Calculated properties

fluorinated α-Al₂O₃(0001) with 10.2 F/nm², reaction AlI* + 2 F* → Al vacancy + AlF2I(g) at a top Al atom (originally bonded to 3 F and 3 O), surface: rebuilt, cell area: 1.37 nm² by ωB97M-V//r2SCAN+rVV10 (remark: not checked against measurements; the starting site has a lower form; the surface has many rebuilt forms, and lower ones may exist) => desorption energy of the etch product 4.70 eV
α-AlF₃(011̄2) plus one AlF₃ unit, reaction Al(CO)2* + 3 F* → AlF3(CO)2(g) at the added Al atom (originally bonded to 5 F), 1.92 nm² slab cell by ωB97M-V//r2SCAN+rVV10 (remark: not checked against measurements; a state may be metastable) => desorption energy of the etch product 2.26 eV